First-principles data

Zr2RuHg in P4/mmm, No. 123, fixed Zr2RuZn cell by SCAN+rVV10 => calculated band gap 0.00 eV
MgGeP2O8 in C2/m, No. 12, [001] axis strained uniaxially by -2% by r2SCAN+D3(BJ) => energy relative to the unstrained cell 1.703 meV/atom, uniaxial stress, positive in tension -2.703 GPa
Y2S in P4/nmm, No. 129, fixed Sc2S cell by DFT (PBEsol) => calculated band gap 0.00 eV
LaCu2Au in P4/mmm, No. 123 by r2SCAN+D3(BJ)-ATM+SOC => volume 19.9 Å³/atom